Calculated properties

Calculations on an O vacancy with added 2 H near the interface of amorphous SiO2 on amorphous InGaZnO4 (0.7 Å into the amorphous InGaZnO4 from interface 2) with r2SCAN (remark: one site in one model; a lower structure may be missing; the passivant doesn't stay bonded at the defect; includes a wider rearrangement of the stack; an unsure charge correction; its depth differs with its charge; not checked against measurements) yield a binding energy of 2 H relative to free atoms (positive = bound), with the Fermi level at the valence band maximum of amorphous InGaZnO4 of 9.19 eV, a total binding energy with respect to 2 isolated H atoms (positive = stable), Fermi level at the middle of the a-InGaZnO4 band gap of 7.68 eV and a binding energy against dissociation into 2 free H atoms (positive = bound), at E_F = E_C of amorphous InGaZnO4 of 6.17 eV.

Calculations on V_O–2H complex near the interface of a-Al2O3 on a-InGaZn4O7 (a-Al2O3 side of interface 1, d = 5.2 Å) with HISS (remark: one site in one model; not checked against measurements) yield a total detachment energy of 2 H to free atoms at unchanged charge state 0 of 5.74 eV.

With r2SCAN, we obtain for V_O–2H complex near the interface of a-Al2O3 on a-InGa3Zn2O8 (a-Al2O3 side of interface 2, d = 0.4 Å) (remark: one site in one model; includes a wider rearrangement of the stack; a lower structure may be missing; the passivant doesn't stay bonded at the defect; an unsure charge correction; not checked against measurements) a binding energy of 2 H relative to free atoms (positive = bound), with the Fermi level at the valence band maximum of amorphous InGa3Zn2O8 of 8.56 eV, a total binding energy with respect to 2 isolated H atoms (positive = stable), Fermi level at the middle of the a-InGa3Zn2O8 band gap of 6.85 eV and a binding energy against dissociation into 2 free H atoms (positive = bound), at E_F = E_C of amorphous InGa3Zn2O8 of 5.14 eV.